First-principles data

We ran GGA-PBEsol on monoclinic In$_{8}$Sn$_{3}$ in C2/m and found that its volume is 26 Å³ per atom.